At the DFT (r2SCAN) level, a substitutional Ag dopant in molybdenum in Im-3m shows an Ω$_{rel}$ (supercell size: 216 sites) of 1.2 Å^3, a nearest defect atom–Mo distance of 2.79 angstrom and a Q$_{Bader}$(Ag), defect atom of -0.61 e. At the DFT (PBEsol) level, a substitutional Pt dopant neighboring a vacancy in bcc columbium (in the lowest-energy configuration along its migration path) (remark: this method missed its lab check) shows a relaxation volume of -11.5 Å^3. According to DD-r²SCAN, a Ge substitutional on Zr neighboring an O self-interstitial in monoclinic zirconium(IV) oxide in P2$_1$/c (ground-state configuration in each charge state) (remark: not checked against measurements) has a relaxation volume of the defect with charge -2, electron chemical potential at the VBM of 1.0 Å^3, a relaxation volume for q = -2, E$_F$ at the CBM of 0.4 Å^3, a rate of change of the formation energy with equibiaxial tensile strain in (001), charge -2, Fermi level at the top of the valence band of 146 meV/% and a strain derivative of the defect formation energy under uniaxial tension along [100], charge state -2, Fermi level at the VBM of 23 meV/%. At the DFT (PBEsol) level, a Sn substitutional on Al neighboring an Al-site vacancy in 2H-aluminium nitride (in the lowest-energy configuration along its migration path) (remark: a rival form or path lies close; not checked against measurements) shows a relaxation volume of the defect with charge -2, electron chemical potential at the VBM of 11.5 Å^3 and a relaxation volume for q = -2, E$_F$ at the CBM of -1.7 Å^3. According to DFT (r2SCAN), Fe on Al's site in Al in Fm-3m (remark: the same calculation in PBEsol missed its lab check) has a relaxation volume of -7.7 Å^3, a dE_f/dε for biaxial strain in the (111) plane, tension positive of 53 meV/% and a dE_f/dε (uniaxial stress ∥ [100], tensile ε > 0) of 15 meV/%. At the DFT (r2SCAN) level, off-center substitutional B at the W site in wolfram in Im-3m shows an Ω$_{rel}$ (supercell size: 216 sites) of -4.6 Å^3, a nearest defect atom–W distance of 2.35 angstrom, a distance of the B defect atom from the centre of its site of 0.78 angstrom and a Q$_{Bader}$(B), defect atom of -0.78 e. At the DD-r²SCAN level, interstitial O in wurtzite ZnO in P63mc (in its lowest form at each charge) (remark: not checked against measurements) shows a relaxation volume of the defect with charge +1, electron chemical potential at the VBM of 13.9 Å^3, a relaxation volume for q = +1, E$_F$ at the CBM of 16.3 Å^3, a rate of change of the formation energy with equibiaxial tensile strain in (001), charge +1, Fermi level at the top of the valence band of -159 meV/%, a strain derivative of the defect formation energy for uniaxial stress along [100] (tensile strain positive), charge state +1, E$_F$ at the VBM, minimum over defect orientations of -65 meV/% and a formation energy change per unit tensile strain under [100] uniaxial stress, highest value over orientations, q = +1, E$_F$ at the valence band maximum of -27 meV/%. At the hybrid DFT (HSE06) level, a vacancy of In in CuAu-I ordered InGaAs2 in P-4m2 (an ordered alloy, in its lowest form at each charge) (remark: not checked against measurements) shows a relaxation volume ΔV$_{rel}$ of the 0 charge state of -17.2 Å^3, a dE_f/dε for biaxial strain in the (001) plane, tension positive, q = 0 of 149 meV/%, a formation energy change per unit tensile strain under uniaxial stress along [100] (tetragonal axes), lowest value over orientations, q = 0 of 68 meV/% and a maximum strain derivative of the defect formation energy over orientations, uniaxial tension along [100] of the tetragonal cell, charge state 0 of 77 meV/%. According to DFT (r2SCAN), a Fe substitutional on Mg in magnesium monoxide in Fm-3m (ground-state configuration in each charge state) (remark: not checked against measurements) has a relaxation volume of the defect with charge +1, electron chemical potential at the VBM of 0.7 Å^3 and a relaxation volume for q = +1, E$_F$ at the CBM of 10.5 Å^3. According to DFT (r2SCAN), off-center substitutional N at the Si site in titanium disilicide in Fddd (a < b < c axis setting) has an Ω$_{rel}$ (supercell size: 192 sites) of 2.3 Å^3, a nearest defect atom–Si distance of 1.79 angstrom, a distance of the N defect atom from the centre of its site of 1.20 angstrom and a Q$_{Bader}$(N), defect atom of -1.81 e. At the HSEsol level, a Na substitutional on Al in alpha-aluminum(III) oxide in R-3c (ground-state configuration in each charge state) (remark: not checked against measurements) shows a relaxation volume of the defect with charge -1, electron chemical potential at the VBM of 9.0 Å^3 and a relaxation volume for q = -1, E$_F$ at the CBM of 1.0 Å^3. According to hybrid DFT (HSE06), a F substitutional on O neighboring a Hf-site vacancy in hafnium(IV) oxide in Pca2$_1$ (ground-state configuration in each charge state) (remark: not checked against measurements) has a relaxation volume of the defect with charge -3, electron chemical potential at the VBM of 7.8 Å^3, a relaxation volume for q = -3, E$_F$ at the CBM of 3.6 Å^3, a rate of change of the formation energy with equibiaxial tensile strain in (001), charge -3, Fermi level at the top of the valence band of -91 meV/% and a strain derivative of the defect formation energy under uniaxial tension along [100], charge state -3, Fermi level at the VBM of 19 meV/%. At the hybrid DFT (HSE06) level, a substitutional B dopant in diamond-cubic germanium (ground-state configuration in each charge state) shows a relaxation volume of the defect with charge -1, electron chemical potential at the VBM of -22.9 Å^3, a relaxation volume for q = -1, E$_F$ at the CBM of -31.0 Å^3, a rate of change of the formation energy with equibiaxial tensile strain in (001), charge -1, Fermi level at the top of the valence band of 135 meV/% and a strain derivative of the defect formation energy under uniaxial tension along [110], charge state -1, Fermi level at the VBM of 66 meV/%. According to DFT (r2SCAN), a C substitutional on O neighboring the H interstitial in beta-gallium sesquioxide (ground-state configuration in each charge state) (remark: not checked against measurements) has a relaxation volume of the defect with charge +3, electron chemical potential at the VBM of 7.9 Å^3, a relaxation volume for q = +3, E$_F$ at the CBM of 29.5 Å^3, a rate of change of the formation energy with equibiaxial tensile strain in (001), charge +3, Fermi level at the top of the valence band of 5 meV/% and a strain derivative of the defect formation energy under uniaxial tension along [100], charge state +3, Fermi level at the VBM of 110 meV/%. At the DFT (r2SCAN) level, Au on C's site in C in Fd-3m (in its lowest form at each charge) shows a relaxation volume ΔV$_{rel}$ of the 0 charge state of 15.8 Å^3, a dE_f/dε for biaxial strain in the (001) plane, tension positive, q = 0 of -794 meV/% and a strain derivative of the defect formation energy under uniaxial tension along [110], charge state 0 of -392 meV/%. At the DFT (r2SCAN) level, a Ti substitutional on Ga neighboring a Ga-site vacancy in zinc-blende gallium monoarsenide (in the lowest-energy configuration along its migration path) (remark: a rival form or path lies close; this method missed its lab check) shows a relaxation volume of the defect with charge -2, electron chemical potential at the VBM of -9.4 Å^3 and a relaxation volume for q = -2, E$_F$ at the CBM of -44.9 Å^3.